Simulation summary

## ordered Mg0.25Zn0.75O in No. 6, +1.5% biaxial strain in the (010) plane
PBEsol results
m_e*: 0.19 m_0

## GeSiO4 in P21/c, -0.5% uniaxial strain along [010]
PBEsol results
m_e*: 0.36 m_0

## zinc-blende Si0.5Ge0.5 in No. 216, -1% uniaxial strain along [111]
PBEsol results
remark: doubtful: the k-points may have missed a band edge, or a crossing of bands
m_e*: 0.27 m_0

## CO2 in No. 180, at 3 GPa
LDA results
m_e*: 1.14 m_0

## ScGeBi3Se7 in No. 156
r2SCAN+rVV10 results
m_e*: 0.20 m_0

## Al5InGa2Sb2As6 in Pm, +1% uniaxial strain along [010]
r2SCAN+rVV10 results
remark: doubtful
m_e*: 0.11 m_0

## ordered Ba0.5Sr0.5TiO3 in No. 8, +4.5% shear strain between [100] and [010]
optB86b-vdW results
m_e*: 0.65 m_0

## YInGa2Al2Sb6 in Cm
LDA results
m_e*: 0.07 m_0

## Al3As2PO12 in No. 5
PBE results
m_e*: 0.65 m_0

## BiInSb4Se6Te3, isolated sheet
PBEsol results
remark: doubtful
m_e*: 0.26 m_0

## ordered Mg0.5Zn0.5WO4 in No. 3, +1% biaxial strain in the (001) plane
PBEsol results
m_e*: 1.51 m_0

## ordered PbS0.5Se0.5 in No. 11, +2.4% uniaxial strain along [001]
PBE results
remark: doubtful
m_e*: 0.15 m_0

## Pb4SSe2Te in C2/m
PBEsol results
remark: doubtful
m_e*: 0.11 m_0

## ordered Na0.5K0.5NbO3 in No. 146
LDA results
m_e*: 0.60 m_0

## MgGeO2 in No. 38
rev-vdW-DF2 results
m_e*: 0.44 m_0

## sodium platinum oxide (Na2PtO6) in No. 148, at 6 GPa
PBE results
remark: doubtful
m_e*: 1.38 m_0